Computed values

We ran DFT (r2SCAN) on W$_2$SbAs$_3$O$_{12}$ (Pm) and found that its net magnetic moment is 0.00 μB/atom.

We ran DFT (r2SCAN) on Cu$_2$MnTe$_3$ (Imm2) and found that its net magnetic moment is 0.58 μB/atom.

We ran hybrid DFT (HSE06) on Ca$_6$SnO$_8$ (Fm$\bar{3}$m) and found that its net magnetic moment is 0.00 μB/atom.

When ordered CdSe$_{0.75}$S$_{0.25}$ (Pmn2$_1$) is calculated with r2SCAN+rVV10, the net magnetic moment is 0.00 μB/atom.

We ran r2SCAN+rVV10 on Ba$_4$SbAsO (I4mm) and found that its net magnetic moment is 0.00 μB/atom.

We ran DFT (r2SCAN) on LaRhSe$_3$ (Pnma) and found that its net magnetic moment is 0.00 μB/atom.

When rock-salt ScN (Fm$\bar{3}$m) is calculated with DFT (r2SCAN), the net magnetic moment is 0.00 μB/atom.

When Sc$_2$Nb (C2/m) is calculated with DFT (r2SCAN), the net magnetic moment is 0.00 μB/atom.